DFT results

## amorphous SiO2 with 4.1 OH per nm², bis(ethylbenzene)molybdenum adsorbed on a full inhibitor layer of bis(dimethylamino)dimethylsilane (bound by SiMe2(NMe2)2 + H* → SiC4H12N* + C2H7N; 2.1 per nm²), less one molecule per cell,, 1.45 nm² cell
ωB97M-V//r2SCAN+rVV10 results
remark: not checked against measurements; one patch of a glass that a learned potential made; the reference layer relaxed to a lower form; the slab has a lower form
energy of molecular adsorption, with negative values meaning bound: -1.05 eV

## bare (110) face of tungsten, methanethiol adsorbed, surface cell area 1.13 nm²
optB88-vdW//r2SCAN+rVV10 results
remark: not checked against measurements
energy of molecular adsorption, with negative values meaning bound: -1.55 eV

## TiN (100), bare, bis(tert-butylimido)bis(dimethylamido)molybdenum adsorbed on a full inhibitor layer of butylphosphonic acid (bound by BuPO3H2 → PC4H10O3* + ½ H2; 5.6 per nm²), less one molecule per cell,, surface cell area 1.78 nm²
rev-vdW-DF2//r2SCAN+rVV10 results
remark: not checked against measurements
energy of molecular adsorption, with negative values meaning bound: -0.65 eV

## amorphous Si3N4 with 4.3 NH2 and 4.3 NH per nm², HfCl4 adsorbed on a full inhibitor layer of CF3COOH (bound by CF3COOH + NH2* → C2O2F3* + NH3; 3.4 per nm²), less one molecule per cell,, 1.16 nm² cell
rev-vdW-DF2//r2SCAN+rVV10 results
remark: not checked against measurements; one patch of a glass that a learned potential made; the slab has a lower form
energy of molecular adsorption, with negative values meaning bound: -0.78 eV

## bare (0001) face of ruthenium, trichloro(cyclopentadienyl)hafnium adsorbed on a full inhibitor layer of bis(dimethylamino)dimethylsilane (bound by SiMe2(NMe2)2 → SiC6H17N2* + ½ H2; 1.9 per nm²), less one molecule per cell,, surface cell area 1.57 nm²
optB88-vdW//r2SCAN+rVV10 results
remark: not checked against measurements
energy of molecular adsorption, with negative values meaning bound: -2.01 eV

## bare (111) face of copper, (cyclopentadienyl)tris(dimethylamido)hafnium adsorbed on a full inhibitor layer of aniline (bound by aniline → C6H6N* + ½ H2; 5.4 per nm²), less one molecule per cell,, surface cell area 1.48 nm²
r2SCAN+rVV10 results
remark: not checked against measurements
energy of molecular adsorption, with negative values meaning bound: -0.61 eV

## amorphous Al2O3 with 7.2 OH per nm², Mo(CO)6 adsorbed on a full inhibitor layer of trichloro(propyl)silane (bound by Si(nPr)Cl3 + H* → SiC3H7Cl2* + HCl; 2.7 per nm²), 1.11 nm² cell
rev-vdW-DF2//r2SCAN+rVV10 results
remark: not checked against measurements; one patch of a glass that a learned potential made; the slab has a lower form
energy of molecular adsorption, with negative values meaning bound: -0.61 eV